DFT results

Crystal & Space group & lab value & Method & E_form [eV atom⁻¹] \\
\hline
SnYBaP3 & Cmcm & - & r2SCAN+rVV10 & -1.04 \\
Cu2MgTiO4 & Pmn21 & - & DFT-r2SCAN & -2.03 \\
AlY9 & Cmmm & - & DFT-r2SCAN & -0.06 \\
SnHfO4 & P2/m & - & DFT-r2SCAN & -2.81 \\
Al5MgLu5SiO18 & P2_1 & - & DFT-r2SCAN & -3.48 \\
Hf2Be3O7 & P-42_1m & - & DFT-r2SCAN & -3.26 \\
magnesium ferrite (MgFe2O4) & Cmcm & MgFe2O4 (Fd-3m): formation enthalpy -1438 kJ/mol, or -2.1292 eV/atom (298 K) & DFT-r2SCAN & -1.97 \\
TaLa2N2S2 & I4/mmm & - & DFT-r2SCAN & -2.00 \\
Cs4Mo4(TeO4)(SO4)7 & P3 & - & r2SCAN+U & -1.80 \\
ThCo2PrLaSrO8 & Cm & - & DFT-HSE06 & -2.88 \\
PaAl3 & Pm-3m & - & DFT-r2SCAN & -0.25 \\
MoSi2O6 & C2/c & - & r2SCAN+U & -2.68 \\